Simulation summary

- GeSb2Se2Te2, neutral Sb-on-Ge antisite in a sheet, 28-atom cell, from the pure elements: PET-OMAD-S (machine-learned potential) formation energy 0.09 eV
- Ga2AlAs3 (Cm), neutral As vacancy (next to 1 Al and 3 Ga), 30-atom cell, from the pure elements: GGA-PBEsol (remark: doubtful) formation energy 3.39 eV
- La₅YO₉ (P3m1, No. 156), neutral La vacancy (VLa) (site 4 of 5), 45-atom host supercell, chemical potentials taken from the elemental phases: GGA-PBE formation energy 11.92 eV
- In6AlAs7 (P1), neutral As vacancy (site 2 of 7), 28-atom cell, from the pure elements: PET-MAD-S 1.6+D3(BJ) (machine-learned potential) formation energy 2.58 eV
- ordered GaTe₀.₅Se₀.₂₅S₀.₂₅ (P3m1, No. 156), neutral Te vacancy (VTe) (site 1 of 2), 32-atom host supercell, chemical potentials taken from the elemental phases: PBE+D3(BJ) formation energy 2.09 eV
- Ga₅AlP₃As₃ (P1, No. 1), neutral Al-on-P antisite (AlP) (site 3 of 3), 36-atom host supercell, chemical potentials taken from the elemental phases: GGA-PBEsol formation energy 2.83 eV
- Sc₃Zn₂InO₈ (Cm, No. 8), neutral Zn vacancy (VZn) (site 1 of 2), 28-atom host supercell, chemical potentials taken from the elemental phases: SevenNet-0+D3(BJ) (machine-learned potential) formation energy 5.77 eV
- Ba₃Au₂ (R3̄, No. 148), neutral C interstitial (Cᵢ), Ba-rich limit, 30-atom supercell: r2SCAN meta-GGA (remark: doubtful: it includes the strain energy of another functional's geometry) formation energy 1.36 eV
- ordered W₀.₅Mo₀.₅Se₁.₂₅Te₀.₇₅ (P3m1, No. 156), neutral Cu interstitial (Cuᵢ), 36-atom host supercell, chemical potentials taken from the elemental phases: optB88-vdW (remark: doubtful: it includes the strain energy of another functional's geometry) formation energy 1.83 eV
- ordered Hf₀.₇₅Zr₀.₂₅N (I4/mmm, No. 139), neutral N vacancy (VN) (next to 4 Hf and 2 Zr), 32-atom host supercell, chemical potentials taken from the elemental phases: DFT-LDA (remark: doubtful: it includes the strain energy of another functional's geometry) formation energy 4.00 eV
- SiGe5N8 (Pm), neutral Si-on-Ge antisite (site 1 of 5), 42-atom cell, from the pure elements: r2SCAN+D3(BJ) (remark: doubtful: it includes the strain energy of another functional's geometry) formation energy -2.42 eV
- GeSi₅ (P3m1, No. 156), neutral Ge vacancy (VGe) (site 2 of 2), Si-rich limit, 48-atom supercell: GGA-PBE formation energy 3.33 eV
- MoReSn₂S₈ (Pmm2, No. 25), neutral S self-interstitial (Sᵢ), 24-atom host supercell, chemical potentials taken from the elemental phases: PET-OMat-S (machine-learned potential) (remark: doubtful: it includes the strain energy of another functional's geometry) formation energy 0.81 eV
- ordered AlAs₀.₂₅Sb₀.₇₅ (Cm, No. 8), neutral Sb-on-As antisite (SbAs), 32-atom host supercell, chemical potentials taken from the elemental phases: DFT-LDA (remark: doubtful: it includes the strain energy of another functional's geometry) formation energy 0.36 eV
- CuIrAl (Pmmm), neutral C interstitial, 24-atom cell, from the pure elements: PET-MAD-S 1.6 (machine-learned potential) formation energy 0.90 eV
- Ca₃AsCl₃ (Pm3̄m, No. 221), neutral Cl-on-As antisite (ClAs), 28-atom host supercell, chemical potentials taken from the elemental phases: DFT-LDA formation energy 0.72 eV